Relaxed structures from a DFT study of S at the Σ3 (112)[1-10] symmetric tilt grain boundary in bcc W

They can include metastable forms and reference structures, such as a clean host or a free molecule. Learned potentials proposed many of the starting structures, and made any amorphous part.

A slab (SW120), relaxed in r2SCAN with the first 18 atoms held:
121
Lattice="8.9633 0 0 4.4816 8.2333 0 0 0 37.33" pbc="T T F"
W 2.239 2.252 17.942
W 6.721 2.252 17.942
W 6.721 4.997 17.942
W 11.203 4.997 17.942
W 6.721 7.741 17.942
W 11.203 7.741 17.942
W 4.48 0.487 19.323
W 8.961 0.487 19.323
W 4.48 3.231 19.323
W 8.962 3.231 19.323
W 4.48 5.976 19.323
W 8.962 5.976 19.323
W 2.239 2.33 20.679
W 6.721 2.33 20.679
W 6.721 5.074 20.679
W 11.203 5.074 20.679
W 6.721 7.819 20.679
W 11.203 7.819 20.679
S 8.971 0.821 4.527
W 8.97 2.234 6.419
W 4.488 7.673 6.397
W 4.489 2.163 6.514
W 4.488 4.938 6.516
W 8.971 4.95 6.512
W 8.97 7.691 6.525
W 2.23 0.412 7.625
W 6.743 0.411 7.625
W 2.242 3.157 7.593
W 6.735 3.156 7.593
W 6.712 5.912 7.614
W 11.227 5.911 7.614
W 4.486 1.375 8.92
W 8.968 1.353 8.902
W 4.487 4.116 8.923
W 8.968 4.112 8.911
W 4.487 6.837 8.946
W 8.967 6.861 8.919
W 2.238 2.272 10.193
W 6.731 2.272 10.193
W 6.73 5.011 10.196
W 11.202 5.012 10.196
W 6.725 7.757 10.194
W 11.208 7.757 10.194
W 4.484 0.432 11.52
W 8.966 0.441 11.518
W 4.484 3.177 11.521
W 8.966 3.175 11.52
W 4.484 5.927 11.512
W 8.966 5.919 11.524
W 2.242 1.337 12.796
W 6.724 1.337 12.796
W 2.244 4.083 12.796
W 6.723 4.083 12.796
W 6.722 6.827 12.797
W 11.207 6.827 12.797
W 4.482 2.262 14.096
W 8.964 2.264 14.095
W 4.482 5.006 14.1
W 8.964 5.007 14.097
W 4.482 7.751 14.095
W 8.964 7.752 14.097
W 2.24 0.425 15.376
W 6.722 0.424 15.376
W 2.24 3.168 15.376
W 6.723 3.168 15.376
W 6.723 5.913 15.377
W 11.204 5.913 15.377
W 4.481 1.353 16.685
W 8.962 1.353 16.684
W 4.481 4.098 16.683
W 8.963 4.098 16.686
W 4.481 6.843 16.685
W 8.963 6.842 16.685
W 4.481 1.416 21.954
W 8.963 1.416 21.955
W 4.481 4.16 21.954
W 8.963 4.16 21.954
W 4.481 6.905 21.955
W 8.963 6.905 21.955
W 2.24 0.495 23.249
W 6.722 0.495 23.249
W 2.24 3.239 23.249
W 6.721 3.239 23.249
W 6.722 5.983 23.248
W 11.203 5.983 23.248
W 4.481 2.316 24.535
W 8.962 2.316 24.535
W 4.481 5.061 24.535
W 8.963 5.061 24.535
W 4.481 7.805 24.535
W 8.963 7.805 24.535
W 2.241 1.411 25.814
W 6.722 1.411 25.814
W 6.722 4.155 25.814
W 11.204 4.155 25.814
W 6.722 6.9 25.814
W 11.204 6.9 25.814
W 4.482 0.507 27.137
W 8.963 0.507 27.137
W 4.482 3.251 27.137
W 8.963 3.251 27.137
W 4.482 5.996 27.137
W 8.963 5.996 27.137
W 2.242 2.351 28.422
W 6.723 2.351 28.422
W 6.723 5.096 28.422
W 11.205 5.096 28.422
W 6.723 7.84 28.422
W 11.205 7.84 28.422
W 4.483 1.395 29.734
W 8.964 1.395 29.734
W 4.483 4.14 29.734
W 8.964 4.14 29.734
W 4.483 6.884 29.734
W 8.964 6.884 29.734
W 2.243 0.417 30.829
W 6.724 0.417 30.829
W 2.243 3.161 30.829
W 6.724 3.161 30.829
W 6.724 5.906 30.829
W 11.206 5.906 30.829
